Computed values

Formula & Case & Functional & Remark & Result \\
\hline
Fe at the coincidence interface of Cu(111) with β-Si3N4(0001) & substituting on the most compressed Cu site, one solute atom per 0.50 nm², matched at 9:1 surface cells, rotated by 0°, Si3N4 strained by -0.3% and -0.3% & r2SCAN & not checked against measurements; an idealized interface, with no sites tried inside the Si3N4 & energy of the segregated solute minus that of the solute on a substitutional site in bulk Cu 0.00 eV \\
Ag at the fcc Cu Σ13 (431)[1̄11] symmetric tilt boundary & area per solute atom of 0.98 nm² & r2SCAN & this method missed its lab check & minimum segregation energy over all sites, relative to a substitutional site in bulk Cu (negative if bound) -0.64 eV \\